Calculated properties

## solid-phase W(C6H6)2, molecular crystal, space group Pa-3, 4 formula units per primitive cell, hypothetical packing copied from the Cr analogue
rev-vdW-DF2 results
remark: the crystal wasn't fully relaxed
mean bond length ⟨d(W–C)⟩: 2.283 Å
nearest C–H distance between neighboring molecules: 2.79 Å
smallest intermolecular H–H separation: 2.30 Å
smallest intermolecular C–C separation: 3.75 Å